First-principles data

- corundum-type gallium oxide, W_Ga, 1E20 defects/cc, defect charge +3, free-carrier scattering off: HSE06 (partly with r2SCAN force constants) + T-matrix and Boltzmann transport (remark: the same calculation in r2SCAN missed its lab check on dopants that give free carriers; the defect's scattering is probably a little low) mean phonon-defect scattering rate (1.5 THz) 6.8 ns⁻¹, mean phonon-defect scattering rate (2 THz) 40 ns⁻¹, mean phonon-defect scattering rate (3 THz) 200 ns⁻¹, mean phonon-defect scattering rate (4 THz) 130 ns⁻¹, mean phonon-defect scattering rate (6 THz) 150 ns⁻¹, mean phonon-defect scattering rate (8 THz) 160 ns⁻¹
- wurtzite zinc oxide (space group P63mc, hexagonal), Br_O, 1E20 defects/cc, defect charge +1, free-carrier scattering off: r2SCAN + T-matrix and Boltzmann transport (remark: this method missed its lab check on dopants that give free carriers; the defect's scattering is probably a little low) mean phonon-defect scattering rate (1.5 THz) 7.3 ns⁻¹, mean phonon-defect scattering rate (2 THz) 90 ns⁻¹, mean phonon-defect scattering rate (3 THz) 59 ns⁻¹, mean phonon-defect scattering rate (4 THz) 55 ns⁻¹